Computed values

At the transition-state theory on r2SCAN+rVV10 level, the reaction [C4H9S]* + Mo(C6H6)2 → [C4H9S]Mo(C6H6)* + C6H6 at a full inhibitor layer of butanethiol (bound by BuSH → C4H9S* + ½ H2; 6.1 per nm²) on clean W(110) (1.48 nm² periodic slab, gas held at 10 Pa) (remark: not checked against measurements; from a constrained structure, not a true saddle; with estimated vibrations) shows a log10 of the prefactor of the reaction from the adsorbed state in s⁻¹ (250 °C) of 11.9 and a log10 of the rate constant of the reaction from the adsorbed state in s⁻¹ (250 °C) of -73.1.

According to transition-state theory on r2SCAN+rVV10, the reaction Cu(dmap)2 → Cu(dmap)* + dmap* (Cu(dmap)2 = bis(1-dimethylamino-2-propoxo)copper) on clean Ru(0001) (1.57 nm² periodic slab, gas held at 10 Pa) (remark: this method missed its lab check on sticking probabilities; a higher saddle may lie on the way; the adsorbed molecule has a nearly broken bond; with estimated vibrations) has a log10 of the prefactor of the reaction from the adsorbed state in s⁻¹ (250 °C) of 12.5 and a log10 of the rate constant of the reaction from the adsorbed state in s⁻¹ (250 °C) of 1.7.